Calculations on O vacancy with added N near the amorphous SiO₂/amorphous InGaZnO₄ interface (model 2) (a-InGaZnO₄ side of interface 1, d = 0.5 Å) with HSE06 hybrid DFT (remark: one site in one model; this method missed its lab check) yield an isotropic HFCC (14N) of the atom with the largest spin population, charge state 0 of 28.7 MHz. Calculations on Hf₀.₅Zr₀.₅O₂ (polar orthorhombic Pca2₁) doped with Sc on 12.5% of the cation sublattice and charge-balanced by vacancies on 3.12% of O sites (σ = 0, Hf₁₄Zr₁₄Sc₄O₆₂ SQS (one configuration), homogeneous P reversal through Pbcm, O anions traversing the metal planes) with r2SCAN meta-GGA (remark: not checked against measurements) yield an activation barrier for ferroelectric switching of 185.8 meV per formula unit, an E_reversed − E_initial (dopants fixed in place) of 14.5 meV per formula unit and a c-axis spontaneous polarization, half the polarization change on switching of 73.5 μC/cm2. With LAK, we obtain for Pd₅ZnP in P4/mmm (remark: not checked against measurements) a resistivity–mean free path product for transport along a, constant-λ approximation of 17.2 ×10⁻¹⁶ Ω m², a ρλ along the c axis at constant λ of 12.4 ×10⁻¹⁶ Ω m² and a directionally averaged resistivity–mean free path product, constant-λ approximation of 15.3 ×10⁻¹⁶ Ω m². Calculations on the gas-phase reaction RhCp(C2H4)2 → Rh(C2H4)2 + Cp with PBE0-D3(BJ) yield a shortest Rh-C distance to the leaving group in the reactant geometry of 2.208 angstrom, a longest Rh-C contact to the leaving ligand before dissociation, in the reactant of 2.271 angstrom, a total Wiberg-Mayer bond order to the dissociating ligand of 1.09, a q_Bader(leaving ligand) in the reactant of -0.22 e and an electronic bond dissociation energy without fragment relaxation of 424 kJ mol⁻¹. Calculations on atomic F adsorbed on Si-terminated C54-TiSi2(111) with rev-vdW-DF2 (remark: this method missed its lab check on binding energies) yield a harmonic free energy of adsorption at 10 Pa and 200 °C of -4.02 eV, a harmonic free energy of adsorption at 10 Pa and 300 °C of -3.82 eV and a harmonic free energy of adsorption at 10 Pa and 400 °C of -3.62 eV. With r2SCAN meta-GGA, we obtain for Ta₂Se in P4/nmm (r2SCAN lattice parameters and atomic positions) (remark: without dispersion, so weakly bound layers or chains may lie too far apart) a specific Sharvin conductance, (001) plane of 0.203 ×10¹⁵ S/m², a specific Sharvin conductance, (100) plane of 0.406 ×10¹⁵ S/m², a specific Sharvin conductance, (110) plane of 0.371 ×10¹⁵ S/m², a specific Sharvin conductance, (101) plane of 0.393 ×10¹⁵ S/m² and a specific Sharvin conductance, (111) plane of 0.368 ×10¹⁵ S/m². With r2SCAN meta-GGA, we obtain for an O atom (bonded to 1 Ga and 3 Zn; to 4 Zn without the defect; 2.38 Å from the defect) at an O vacancy (charge 0; the missing O was bonded to 2 Ga and 1 Zn; nearest metals Ga at 1.6 Å, Ga at 1.6 Å, Zn at 2.9 Å, Zn at 3.4 Å and Zn at 3.4 Å) in amorphous Ga-Zn mixed oxide with a molar Ga-to-Zn ratio of 1:2 (remark: not checked against measurements; a learned potential made the glass; includes a lasting rearrangement of the glass; with the core hole its sign may differ) a ΔEB(O 1s, initial state) with respect to the pristine-film O average of 0.47 eV and a change in the atom's initial-state O 1s binding energy on introducing the defect of 0.43 eV. With HSE06 hybrid DFT, we obtain for Mo_Zr in ZrO₂ in Pca2₁ a nearest-neighbour Mo–O distance, charge state +2 of 1.76 angstrom, an off-centre displacement of the Mo atom at charge +2 of 0.15 angstrom, a nearest-neighbour Mo–O distance, charge state +1 of 1.90 angstrom, an off-centre displacement of the Mo atom at charge +1 of 0.04 angstrom, a nearest-neighbour Mo–O distance, charge state 0 of 2.03 angstrom and an off-centre displacement of the Mo atom at charge 0 of 0.06 angstrom. With HSE06 on r²SCAN geometries, we obtain for an O atom (bonded to 1 In, 1 Ga and 1 Zn; 3.62 Å from the defect) at an O vacancy holding one H (charge +1; as H on metal; the missing O was bonded to 1 In and 2 Zn; nearest metals Zn at 1.8 Å, In at 2.2 Å, Zn at 2.9 Å, Ga at 3.1 Å and Ga at 3.2 Å) in a-InGaZnO₄ at a low density of 5.24 g/cm³ (remark: such values missed their lab check; a learned potential made the glass) a C_Q(¹⁷O) of 4.41 MHz. With HSE06-D3(BJ)//r²SCAN+rVV10 with a ωB97M-V cluster correction, we obtain for the reaction Si2H6(g) → SiH3* + SiH3* (dissociative adsorption) at the two atoms of one dimer (bare Ge and bare Ge) on H-passivated Si₀.₇₅Ge₀.₂₅(001)-2×1, except at the reaction site, pseudomorphic to Si with −1.0% in-plane strain (A = 2.36 nm² per surface cell) (remark: r2SCAN+rVV10 missed its lab check on barriers; one random arrangement of the alloy) an activation barrier from the adsorbed state of 0.35 eV, a relative energy of the transition state (zero = separated reactants) of -0.19 eV, a reverse barrier of 2.19 eV and an energetic span of the reaction path (largest rise from any state to a later one) of 0.35 eV. With HSE06 hybrid DFT, we obtain for trivalent Si center back-bonded to two Si atoms and one O atom near the Si(001)/Al₂O₃ interface (0.6 Å into the Si from interface 1, the upper (001) face of Si against Al2O3, total charge 0, reaction: Si-H + HF → Si-F + H2) (remark: one path at one site in one model; not checked against measurements) an activation barrier in the forward direction of 1.70 eV, a reverse barrier of 1.44 eV and an energy difference between final and initial states, E_f − Ei of 0.26 eV. With HSE06 hybrid DFT, we obtain for a nearest-neighbor Nᵢ–Nᵢ pair in monoclinic HfO₂ (charge -1, spin 1/2, about Ci symmetry, nucleus: N with 1 N at 1.16 Å and 3 Hf at 2.12 to 2.82 Å, part of the defect and with the most spin, mean of 2 alike) a ¹⁴N HFC principal value Aii (lowest in magnitude) of -15.4 MHz, a principal component of A(¹⁴N) with the second-largest magnitude of -15.7 MHz, a ¹⁴N hyperfine A-tensor eigenvalue with the largest absolute value of 44.2 MHz and a core-polarization contribution to the ¹⁴N isotropic hyperfine coupling constant of -18.9 MHz. With binary-encounter-Bethe (BEB) theory on Hartree-Fock orbitals with an ωB97M-V threshold, we obtain for gaseous HfCl2(OMe)2 (name: dichlorodimethoxohafnium) (remark: not checked against measurements; Hartree-Fock's electronic state may differ from DFT's) an electron-impact ionization rate constant (Maxwellian EEDF, Te = 2 eV) of 2.8e-16 m³/s, an electron-impact ionization rate constant (Maxwellian EEDF, Te = 3 eV) of 2.7e-15 m³/s, an electron-impact ionization rate constant (Maxwellian EEDF, Te = 5 eV) of 2e-14 m³/s and an electron-impact ionization rate constant (Maxwellian EEDF, Te = 10 eV) of 1.2e-13 m³/s. Calculations on the second transition state in the aqueous oxidation of the Ge-H bond of GeH(SiH3)F-H (a cluster model of SiGe) by H2O2 (3 further explicit waters, etchant at 1 mol/L, multistep oxidation; at this point: H-O forms, Ge-H breaks and O-O breaks) with ωB97M-V/SMD//B3LYP-D4 (remark: probably too high, as this functional overestimates saddles with a long O-O bond) yield a Wiberg index of the scissile Ge–H bond to the leaving group of 0.66, an intrinsic atomic orbital partial charge on the central germanium atom of 0.81 e and an IAO charge q(H) of the leaving atom of -0.04 e. Calculations on the aqueous cleavage of the Sb-O bond of Sb(OH)2-OSb(OH)2 (a cluster model of the native oxide of a III-V compound of Sb) by H2O2 (keeping its O-O bond) (explicit solvation by 3 further H2O, 1 mol dm⁻³ etchant, by an associative mechanism) with ωB97M-V/C-PCM//B3LYP-D4 (remark: this method missed its lab check) yield an effective activation Gibbs energy at 25 °C (maximum rise above the lowest preceding minimum, reactants included) of 73.3 kJ mol⁻¹ and a log10 of the Eyring rate constant per bond (s⁻¹) at 25 °C and 1 M etchant of -0.1. With r²SCAN with a full core hole, we obtain for an O atom (neighbours Ga at 1.82 Å (which has 5 O), Ga at 1.91 Å (5 O), Ga at 2.20 Å (6 O)) in Ga₂O₃ in the amorphous phase (defect-free melt-quenched model 4, after rearrangement to a lower-energy configuration, 1 eV broadening, energies calibrated against the measured peak of ZnO) (remark: such values missed their lab check; a learned potential made the glass) an E_onset (O K-edge, σ = 0.25 Mb) of 532.17 eV, an intensity-weighted mean energy of the O K-edge absorption (528–548 eV) of 538.55 eV, an O K-edge XAS peak position (1st of 2 peaks) of 533.9 eV and an energy of the 2nd of 2 peaks in the O K-edge XANES of 539.5 eV.